DFT results

crystal	functional	remark	result
Pd2Si(0001) (P-62m) on top of BP(111)B (F-43m)	r2SCAN+rVV10	this method failed a lab check: work of separation	work of separation W_sep 2.70 J m⁻²
monolayer SnO on Re(10-10)	r2SCAN+rVV10	-	unrelaxed W_sep 1.821 J m⁻²; sheet-to-surface distance 2.38 Å; WF of the contact 4.813 eV; vacuum level (VL) shift due to the added sheet -0.947 eV